Compound & Space group & Case & Theory & Remark & Result \\
\hline
InGaZnO$_4$ in the amorphous phase & - & H atom (of a hydroxyl; nearest O at 0.984 and 1.85 Å; its O has Ga at 1.89 Å (which has 4 O), Zn at 2.03 Å (4 O)) at interstitial H (charge +1; as a hydroxyl; nearest metals Ga at 2.3 Å, Ga at 2.4 Å, Zn at 2.6 Å, Zn at 2.6 Å and Ga at 2.9 Å) & LAK on r2SCAN geometries & such values missed their lab check, which had only other elements; a learned potential made the glass & ²H quadrupolar coupling constant (C_Q) 0.234 MHz; electric-field-gradient (EFG) asymmetry η 0.07 \\
the aqueous cleavage of the Si-N bond of Si(OH)2F-NHSiH3 (a cluster model of silicon nitride) by F⁻ & - & 3 further explicit waters, etchant at 1 mol/L, associative path & LC-ωPBE-D3(BJ)/SMD//B3LYP-D4 & this method missed its lab check; in ωB97M-V/SMD it lies below a neighboring minimum, so is no barrier from that side & relative Gibbs energy of the third transition state (hydrogen transfer, 25 °C, separated reactants = 0) 51.4 kJ mol⁻¹; G$_{rel}$ of the 4th TS (Si–N bond-breaking step, 25 °C, separated reactants as reference) 37.9 kJ mol⁻¹ \\
gaseous SiHFI & - & name: fluoroiodosilyl radical & ωB97X-D3(BJ) & - & Hirshfeld ρ$_s$(F) 0.06; Hirshfeld ρ$_s$(I) 0.15 \\
free-standing wz-AlN(0001) (bulk space group P6_3mc, thickness of 6 cation layers) & - & 2×2 cell, with 3 × (OH⁻ added on the positive face and H⁺ added on the negative face) per 33 Å² cell & r2SCAN+rVV10 & not checked against measurements; sensitive to the arrangement of H & vacuum level difference between the polar faces (positive minus negative) 1.60 eV \\
B1 MgO with 4 substitutional Be on the Mg sublattice per 16-formula-unit supercell & - & one quasi-random cell, (111) film at 0% biaxial strain, space group P1, pseudocubic axes a ≤ b ≤ c, single domain at 0 K and fixed strain & r2SCAN+rVV10 with PBEsol's Born charges and ε∞ & not checked against measurements; for one orientation of the dopants; r2SCAN+rVV10 misses the rise in permittivity seen in real (Be,Mg)O films & large-signal out-of-plane permittivity over ±1 MV/cm 9.06; field-induced polarization perpendicular to the film at 1 MV/cm 0.71 μC/cm²; out-of-plane W$_{st}$ at 1 MV/cm 0.36 J/cm³ \\
amorphous Si$_3$N$_4$ film surface with NH$_2$ and NH site densities of 4.3 and 4.3 nm⁻², respectively & - & reaction N-H* + MoCl5 → N-MoCl4* + HCl at a full inhibitor layer of butanoic acid (bound by nPrCOOH + NH2* → C4H7O2* + NH3; 4.3 per nm²), less one molecule per cell,, 1.16 nm² cell & rev-vdW-DF2//r2SCAN+rVV10 & not checked against measurements; from a constrained structure, not a true saddle; its edge-sharing tetrahedra may be unusually reactive; one patch of a glass that a learned potential made; the slab has a lower form; the true top may be higher & ΔE$_{TS}$ (vs. separated reactants) 0.42 eV; barrier height measured from the adsorbed state 1.26 eV; shift of the transition-state energy by the inhibitor, inhibited less uninhibited surface, each at its best site 1.26 eV \\
the aqueous equilibrium C7H5NO4 ⇌ C7H4NO4⁻ + H⁺ & - & ligand, in any protonation state: dipicolinate & PBE0-D3(BJ)/SMD//B3LYP-D4 with 12 explicit outer waters & the method's mean absolute error on like measurements is 1.6 log units & acid ionization constant (pK_a) at 25 °C 0.1 \\
a 5-atom Ag cluster on θ-TaN(0001), with a full layer of NH in the places of the next N & - & unreacted with the surface & PBEsol & the same calculation in r2SCAN+rVV10 missed its lab check; a larger cell may hold a lower, longer shape; an idealized termination & energy of the heaped or upright form less the flat-lying form -0.39 eV \\
gas-phase reaction Si(tBu)(OMe)3 → Si(OMe)3 + tBu & - & - & a collision-limit estimate on r2SCAN-D4//PBE0-D3(BJ) & not checked against measurements & common logarithm of an upper bound on the high-pressure-limit rate constant in s⁻¹ at 200 °C -14.9; common logarithm of an upper bound on the high-pressure-limit rate constant in s⁻¹ at 300 °C -8.8; common logarithm of an upper bound on the high-pressure-limit rate constant in s⁻¹ at 400 °C -4.5 \\
strained Ge(001)-2x1:H (−3.0% in-plane, negative for compression) & - & reaction H* + H* → H2(g) (recombinative desorption) at the two atoms of one dimer (Ge-H and Ge-H), 2.41 nm² cell & r2SCAN+rVV10 & - & d(H–H) at the TS (bond formed) 1.06 Å; transition-state interatomic distance of the Ge–H bond broken in the reaction, smaller of two values 1.72 Å; TS bond length of the longer of the two Ge–H bonds that are cleaved 1.98 Å; lower bound on the imaginary mode frequency at the first-order saddle point 1209 1/cm \\
zinc-blende gallium(III) arsenide & F-43m, no. 216 & manganese on the gallium site (Mn$_{\mathrm{Ga}}$), in its lowest form at each charge & DD-r2SCAN & - & V$_{rel}$ (q = 0) 3.5 Å³; dE_f/dε for biaxial strain in the (001) plane, tension positive, q = 0 -19 meV/%; strain derivative of the defect formation energy for uniaxial stress along [110] (tensile strain positive), charge state 0, minimum over defect orientations -32 meV/%; dE_f/dε for uniaxial stress ∥ [110] (ε > 0 in tension, q = 0, max. over orientations) 13 meV/% \\
tetragonal WSi$_2$ (tungsten disilicide) & I4/mmm, no. 139 & silicon vacancy (V$_{\mathrm{Si}}$) diffusion, self-diffusion & r2SCAN & not checked against measurements; activation energies built on it missed their lab check & migration energy in the (001) plane 0.67 eV; E$_m$ (3D), upper bound 1.32 eV \\
Sn-segregated Cu(111)/Ru(0001) coincidence interface & - & one solute atom per 0.72 nm², matched at 13:12 surface cells, rotated by 16.1°, Ru strained by -2.7% and -2.7% & r2SCAN & this method missed its lab check; an idealized interface, with no sites tried inside the Ru; the conductor would break within itself first & Rice-Wang strengthening energy per solute atom (positive = strengthening, negative = embrittling), solute remaining on the Ru surface -1.11 eV; work of separation with solute minus that without, per area (solute on the Ru side of the fracture) -0.25 J/m2 \\
the gas-phase reaction CHCCHCCCHCHO → CHCCHCCCH + HCO & - & - & r2SCAN+rVV10//PBE0-D3(BJ) & not checked against measurements & enthalpy of reaction at 298 K 325.1 kJ mol⁻¹ \\
bixbyite In2O3 & Ia-3 & Be on In's site, on the In site with 6 O neighbours at a mean 2.19 Å, net spin 1 μB at charge 0 and 0 μB at charge -1 & HSE06 & the same atoms are lower as another defect; the carrier changes its orbital on the way; the host also self-traps holes; such barriers missed their lab check, and real ones can be far lower & Marcus-theory energy barrier to hole capture, initial charge -1 0.00 eV \\
reaction IrO(hfac)* → Ir(hfac)* + O* on Ir(111) & - & hfac: hexafluoroacetylacetonate & rev-vdW-DF2 & this method puts whole depositions too far uphill & reaction energy at infinite separation of the adsorbed species -0.03 eV \\
hexagonal Ti$_5$Si$_3$ (pentatitanium trisilicide) & P6$_3$/mcm, no. 193 & randomly distributed substitutional Si on Ti sites, 6.2 per 100 lattice sites, or 10% of the Ti sites & PBEsol & - & closest Si···Si contact 2.37 Å; minimum Si–Ti nearest-neighbor distance 2.42 Å; closest Ti···Ti contact 2.49 Å \\
INT2 for Si–O cleavage by H$_2$SO$_4$ in the SiO$_2$ cluster model Si(OH)$_3$-OSi(OH)$_3$ in aqueous solution & - & 3 further explicit waters, etchant at 1 mol/L, its parts already together, associative path; at this point: adduct & ωB97M-V/SMD//B3LYP-D4 & - & Si-O Wiberg bond order (bond to the leaving group) 0.36; partial charge on the central Si from IAO population analysis 1.88 e; IAO partial charge of the leaving oxygen atom -0.85 e \\
gaseous (N,N'-diisopropylacetamidinato)copper dimer ([Cu(iPr-amd)]2) & - & C atom (bonded to 2 N and C; one of 2 alike), isolated molecule & r2SCAN+rVV10 & - & carbon–nitrogen bond length 1.33 Å; bond distance R(C–C) 1.51 Å \\
bixbyite scandium(III) oxide & - & hydrogen interstitial (H$_{\mathrm{i}}$), charge +1, C1 symmetry, local vibrational mode: the highest of 3, mainly a stretch of O-H & PBEsol at r2SCAN's lattice & rough, as the stretch pulls hard on its neighbours & harmonic vibrational wavenumber 2767 1/cm \\
diamond cubic Si & Fd-3m & B on Si's site next to Zn on Si's site, charge 0, spin 1/2, about Cs symmetry, nucleus: Zn with 3 Si at 2.34 to 2.42 Å, part of the defect, 2.42 Å from the atom with the most spin & HSE06 & the ground state is unsure; probably depends on the cell's size & ⁶⁷Zn quadrupolar coupling constant C$_Q$ 50.7 MHz; EFG asymmetry (V$_{xx}$ − V$_{yy}$)/V$_{zz}$ 0.81; site spin magnetisation (Voronoi-cell integration) 0.119 electrons; spin-up minus spin-down s occupation in the atom's PAW sphere -0.004 electrons; p-orbital spin population in the atom's PAW sphere 0.059 electrons; integrated d spin density inside the atomic PAW sphere 0.008 electrons \\
anatase cell of 8 TiO$_2$ units with 1 Gd and 1 Ta occupying Ti positions & - & lowest arrangement found, stress-free, space group P1, the ideal anatase cell's axes a ≤ b, single domain at 0 K and fixed strain & PBEsol & the same calculation in r2SCAN+rVV10 missed its lab check; seems to include a switch that may be irreversible; the cell is polar, so this may be a frozen ferroelectric's response & differential permittivity along b averaged over fields from −1 to +1 MV/cm 105; induced polarization along b at 1 MV/cm (stiffer sense) 4.61 μC/cm²; stored energy density U under an electric field of 1 MV/cm in the less polarizable sense along b 2.26 J/cm³; P$_{ind}$ along b at 1 MV/cm (softer field polarity) 13.86 μC/cm²; energy-storage density W at E = 1 MV/cm (E ∥ b, softer polarity) 2.50 J/cm³ \\
monoclinic HfO$_2$(-111) with hydroxyl coverages of 2.3 OH/nm² (terminal) and 2.3 OH/nm² (bridging) & - & reaction O-H* + SiMe3(OEt) → O-SiMe3* + EtOH (first ligand exchange), 1.31 nm² cell & RPBE//r2SCAN+rVV10 & r2SCAN+rVV10 missed its lab check on barriers; a higher saddle may lie on the way; other bonds change too & ΔE‡ (from an intermediate) 0.56 eV; relative energy of the transition state (zero = separated reactants) 1.27 eV; reverse barrier from an intermediate 0.68 eV; max(E$_j$ − E$_i$) over all states i and later states j of the reaction path, including the desorbed state 1.38 eV \\
SiI$_3$CH$_2$CHCH$_2$(ads) → CH$_2$CHCH$_2$(ads) + SiI$_3$(ads) on IrSi(011) with Si termination, axes b < a < c & - & - & harmonic transition-state theory on rev-vdW-DF2 & this method missed its lab check on barriers & log10(k$_f$/s⁻¹) at 200 °C 5.5; log10(k$_f$/s⁻¹) at 300 °C 7.0; log10(k$_f$/s⁻¹) at 400 °C 8.0; log10 of the reverse rate constant in s⁻¹ at 300 °C, per site at unit coverages -6.6; log₁₀ of the surface reaction probability per collision from the gas phase at 300 °C -0.1 \\
oxygen vacancy near the Si$_4$O$_5$N$_2$/Si(001) interface & - & 4.7 Å into the amorphous Si4O5N2 from interface 1, total charge 0, reaction: among the atoms of Si-Si + a free H atom, a step that forms Si-H & r2SCAN+rVV10 & one path at one site in one model; a more direct path may be much lower; the start was held apart, and is no minimum; a doubtful saddle; no saddle lies above both ends; more than one step, with one saddle converged; not checked against measurements & E$_{TS}$ − E$_{IS}$ 0.00 eV \\
B solute at the Σ5(310)[001] STGB in bcc Mo & - & most stable site, one solute atom per 0.78 nm² & r2SCAN & - & nearest Mo neighbour distance from the B solute 2.25 Å; atoms-in-molecules (AIM) charge of the B solute atom -1.12 e; Voronoi volume V$_V$ of solute B 10.6 Å³ \\
CHCHCCO(ads) on Cu(111) & - & - & rev-vdW-DF2 & - & d$_{min}$(C–Cu), adsorbate C to surface Cu 1.98 Å; C–H bond distance in the adsorbate 1.10 Å; d$_{max}$(C-C) within the adsorbate 1.46 Å; C–O bond distance in the adsorbate 1.17 Å \\
gaseous tetraethoxygermane (Ge(OEt)4) & - & Ge atom (bonded to 4 O), isolated molecule & r2SCAN ΔSCF on r2SCAN+rVV10 geometries & a 3p hole stands in for the 3d one & germanium 3d5/2 ionisation energy referred to the vacuum level and calibrated against one measured line 37.07 eV; Ge 3d5/2 binding energy shift relative to Ge bonded to 4 H in gas-phase GeH$_4$ 0.22 eV; initial-state component of the Ge 3d5/2 binding energy shift with respect to Ge coordinated by 4 H atoms in gaseous GeH$_4$ 0.77 eV; final-state component ΔE$_{final}$ of the Ge 3d5/2 shift from Ge bonded to 4 H in GeH$_4$ gas -0.55 eV \\
RhSi & P213 & free-standing 1.08 nm thick (111) film, 16 atomic layers, unlike faces with the top one Rh-terminated and cut 0.81 Å above the next Si layer, 300 K, current along [10-1] & PBEsol + non-self-consistent spin-orbit coupling on rescaled r2SCAN geometries & not checked against measurements & ballistic-limit G/W (chemical potential shift Δμ = -0.2 eV) 2.76 G₀/nm; ballistic-limit G/W (chemical potential shift Δμ = -0.1 eV) 3.25 G₀/nm; ballistic-limit G/W (chemical potential shift Δμ = +0.1 eV) 1.81 G₀/nm; ballistic-limit G/W (chemical potential shift Δμ = +0.2 eV) 1.25 G₀/nm \\
gaseous Ru(OH)3⁺ & - & triplet, cation of: trihydroxoruthenium & ωB97X-D3(BJ) & - & q$_{Hirshfeld}$(Ru) 0.96 e; lowest Hirshfeld charge on a single hydroxo ligand 0.00 e; maximum Hirshfeld group charge q(OH) of an individual hydroxo ligand 0.02 e; Hirshfeld ρ$_s$(Ru) 1.61; lowest Hirshfeld spin population among the hydroxide ligands 0.10; maximum Hirshfeld spin population (α − β) of one coordinated OH group 0.14 \\
O vacancy with added H and F near the interface of amorphous HfO$_2$ on amorphous In$_3$GaZn$_2$O$_8$ & - & 0.5 Å into the amorphous In3GaZn2O8 from interface 1 & r2SCAN & one site in one model; not checked against measurements & binding energy (positive if bound) relative to a free H atom and a free F atom (charge 0 before and after) 7.39 eV; binding energy (positive if bound) relative to a free H atom and a free F atom (Fermi level at the CBM of amorphous In3GaZn2O8) 8.10 eV \\
a free-standing (011) film of 8 cation layers cut from polar orthorhombic (Pca21) ZrO2 & - & polar axis c, bare, faces named by its polarization as cut & r2SCAN+rVV10 & this method missed its lab check; the film left that phase as it relaxed, and what it became depends on the search & interlayer relaxation between cation layers 7 and 8 relative to the bulk (numbered from the positive polar surface) -36.8 % \\